GaBNAs [P-6m2], +1% uniaxial strain along [11-20] | PET-OMAD-S+D3(BJ) (machine-learned potential) | frequency of the lowest Γ-point optical mode (negative values denote imaginary frequencies): 37.29 cm^-1
Y$_4$S$_5$O [Cm] | MACE-MPA-0+D3(BJ) (machine-learned potential) | bulk modulus B$_0$: 75 GPa
Mg$_2$SbTe$_2$ [P6$_3$/mmc] | r2SCAN+D4 (remark: doubtful) | density of states N(E) averaged over approximately E$_F$ ± 0.2 eV: 0.906 states/eV per atom
TlNbS$_3$ [Pnma] | HSE06@PBE | calculated direct band gap: 1.260 eV